Calculated properties

- Co<sub>4</sub>V (space group I4/m): r2SCAN meta-GGA magnetic moment 1.1 μB per atom